formula & case & theory & remark & quadrupole interaction constant C_Q of the ⁷¹Ga nucleus [MHz] \\
\hline
InGaZnO4 in the amorphous phase & Ga atom (bonded to 6 O; 3.79 Å from the defect) at interstitial H (charge +1; as a hydroxyl; nearest metals Zn at 2.3 Å, In at 2.5 Å, Zn at 2.6 Å, Ga at 2.6 Å and Zn at 2.8 Å) & LAK on r2SCAN geometries & such values missed their lab check; a learned potential made the glass & 11.1 \\